Calculated properties

* gaseous IrOBr⁺, doublet, cation of: bromooxoiridium: ωB97X-D3(BJ) vibrational zero-point energy 0.096 eV
* a-InGaZnO$_{4}$ cooled at a rate of 3 × 10¹² K/s, O atom (bonded to 1 In, 1 Ga and 1 Zn; 3.91 Å from the defect) at an O vacancy (charge +2; the missing O was bonded to 3 In; nearest metals In at 1.9 Å, In at 2.3 Å, In at 2.3 Å, Ga at 3.0 Å and Ga at 3.5 Å): r2SCAN meta-GGA (remark: such values missed their lab check; a learned potential made the glass) ¹⁷O NMR quadrupolar coupling parameter C_Q -4.98 MHz, quadrupole asymmetry parameter η 0.87
* gaseous RuOBr, name: bromooxoruthenium: binary-encounter-Bethe (BEB) theory on Hartree-Fock orbitals with an ωB97M-V threshold (remark: not checked against measurements; its ionization threshold is unsure; Hartree-Fock's electronic state may differ from DFT's; a ground state's spin is unsure) σ$_{ion}$ (total, electron impact, 10 eV) 0.0348 Å², σ$_{ion}$ (total, electron impact, 12 eV) 0.513 Å², σ$_{ion}$ (total, electron impact, 15 eV) 1.79 Å², σ$_{ion}$ (total, electron impact, 20 eV) 3.99 Å², σ$_{ion}$ (total, electron impact, 30 eV) 6.89 Å², σ$_{ion}$ (total, electron impact, 50 eV) 9.19 Å²
* free-standing (111) slab of monoclinic (P21/c) HfO$_{2}$ with 3 cation layers, H$_{2}$O coverage of 4 per 49 Å² on each side: r2SCAN+rVV10 (remark: not checked against measurements; sensitive to the arrangement of H; the k-mesh can miss a band edge) E$_{vac}$ − E$_{CBM}$(bulk) averaged over both faces 1.73 eV
* molybdenum film growth reaction Mo(CH$_{2}$CHCH$_{2}$)$_{4}$(g) + 12 H$_{2}$O(g) → Mo(s) + 12 CO(g) + 22 H$_{2}$(g): CCSD(T) with measured sublimation enthalpies reaction enthalpy ΔH at T = 298 K 12.96 eV
* layered hexagonal (held flat) Al0.67Sc0.33N with Mg on 2.08% of the cation sites and O on 2.08% of the anion sites, stress-free, one quasi-random Al31Sc16MgN47O cell: HSE06 on r2SCAN+rVV10 geometries (remark: not checked against measurements) energy referenced to the wurtzite polymorph 70.0 meV per formula unit
* pristine Cu(111), S atom (bonded to 3 O and C) of intact adsorbed MeSO3H, 1.14 nm⁻² coverage: r2SCAN ΔSCF on r2SCAN+rVV10 geometries (remark: its lab check passed, but had no case like this) S 2p3/2 core-electron binding energy (CEBE) from E$_{F}$ on a scale anchored to one measured line 168.60 eV
* TiCp(NMe2)3 adsorbed on α-cristobalite SiO2(101) with 4.9 single silanols per nm², molecular adsorption, coverage 0.61 nm⁻²: ωB97M-V//r2SCAN+rVV10 (remark: the same calculation in r2SCAN+rVV10 missed its lab check) adsorption energy, defined as E(adsorbate/surface) − E(surface) − E(free adsorbate) -1.08 eV